LDA predicts that a neutral Rb vacancy defect in Ca2KRbSb2 (space group P4mm) (24-atom supercell, referenced to the pure elements) (remark: doubtful: it includes the strain energy of another functional's geometry) has a ΔE_f of 2.39 eV.